First-principles data

PBE+D3 run on 3C-SiC finished: energy relative to the P63mc structure = 0.36 meV/atom
LDA run on SnS2 [Fd-3m] (remark: doubtful: it includes the strain energy of another functional's geometry) finished: energy relative to the P63mc structure = 5.74 meV/atom
LDA run on wurtzite ZnS [P63mc], started as wurtzite (remark: doubtful: it includes the strain energy of another functional's geometry) finished: energy relative to the P63mc structure = 1.37 meV/atom
rSCAN run on MoN [F-43m] (remark: doubtful: it includes the strain energy of another functional's geometry) finished: energy relative to the P63mc structure = 386.6 meV/atom
PET-OMat-S (machine-learned potential) run on WN [P63/mmc] finished: energy relative to the P63mc structure = -4.85 meV/atom
PBEsol run on CdS [R3m] finished: energy relative to the P63mc structure = 0.09 meV/atom
PET-OMat-S (machine-learned potential) run on GaN [P-6m2] (remark: doubtful: it includes the strain energy of another functional's geometry) finished: energy relative to the P63mc structure = 625.8 meV/atom